Calculated properties

Q: What does SevenNet-l3i5 (machine-learned potential) give for trigonal Hf2Zr3N4 (P-3m1, #164)?
A: The atomic volume is 13.4 Å³ per atom.

Q: What does DFT-r2SCAN give for orthorhombic Ir21Al2Cd (Immm, #71)?
A: The atomic volume is 14.3 Å³ per atom.

Task: estimate the DFT-PBEsol result for tetragonal Rb2RuCl4Br2 (I4/mmm, #139).
Answer: atomic volume 27.8 Å³ per atom

Q: What does r2SCAN+rVV10 give for tetragonal CsRbAu2S4 (P4/m, #83)?
A: The atomic volume is 27.2 Å³ per atom.

Task: estimate the r2SCAN+rVV10 result for orthorhombic LaNiAu2 (Cmcm, #63).
Answer: atomic volume 19.4 Å³ per atom

Q: What does SevenNet-0 (machine-learned potential) give for tetragonal TaNb2O6 (P42/mnm, #136)?
A: The atomic volume is 12.3 Å³ per atom.

Q: What does AM05 give for orthorhombic HgZnSSe (P2221, #17)?
A: The atomic volume is 24.4 Å³ per atom.

Task: estimate the MACE-MPA-0 (machine-learned potential) result for cubic LiMgN (F-43m, #216).
Answer: atomic volume 10.6 Å³ per atom